DFT results

At the r2SCAN level, Hf$_{0.5}$Zr$_{0.5}$O$_{2}$ (Pca2₁) doped with Ge at 6.25% of the cation sublattice ((001) epitaxial film, biaxial strain of -2%, alloy modelled by one Hf$_{15}$Zr$_{15}$Ge$_{2}$O$_{64}$ SQS, spatially uniform switching by oxygen transit through the metal planes, via Pbcm) (remark: the same calculation in r2SCAN+rVV10 missed its lab check; real films switch at far lower fields) shows an intrinsic switching field from the maximum slope of the energy path, forward of 15.3 MV/cm and an ideal coercive field from the steepest point of the switching energy profile, backward of 15.8 MV/cm.